DFT results

With PBE0-1/3, we obtain for stannite-type copper zinc germanium selenide (under biaxial strain of +2.25% in the (110) plane) an energy relative to the unstrained cell of 8.426 meV/atom and a mean in-plane stress, positive in tension of 2.678 GPa. Calculations on WN (space group P63mc) (+0.8% biaxial strain in the (0001) plane) with GGA-PBEsol (remark: doubtful) yield an energy relative to the unstrained cell of 1.937 meV/atom. With GGA-PBEsol, we obtain for monoclinic BaSeP2O8 (space group C2/m) ((001)-plane biaxial strain: -4.5%, cell clamped out of plane) an energy relative to the unstrained cell of 34.66 meV/atom and a mean in-plane stress, positive in tension of -9.468 GPa. With r²SCAN, we obtain for orthorhombic SrTaNO2 (space group Ima2) (under biaxial strain of -4.5% in the (001) plane) an energy relative to the unstrained cell of 72.27 meV/atom and a mean in-plane stress, positive in tension of -17.24 GPa. With MACE-MPA-0 (machine-learned potential), we obtain for cubic zirconium dodecaboride (space group Fm-3m) (under biaxial strain of -1% in the (001) plane) an energy relative to the unstrained cell of 1.887 meV/atom and a mean in-plane stress, positive in tension of -3.898 GPa. Calculations on cubic Ti3AlN (space group Pm-3m) (under biaxial strain of -1.5% in the (111) plane) with SCAN+rVV10 yield an energy relative to the unstrained cell of 3.108 meV/atom and a mean in-plane stress, positive in tension of -2.622 GPa. Calculations on ruthenium (+2.25% shear deformation between [1-100] and [0001]) with PET-OMAD-S (machine-learned potential) yield an energy relative to the unstrained cell of 3.708 meV/atom and a shear stress of 3.976 GPa. With GGA-PBEsol, we obtain for In6N4PAs (space group P3m1) (+2% biaxial strain in the (0001) plane, other dimensions held) (remark: doubtful) an energy relative to the unstrained cell of 9.112 meV/atom.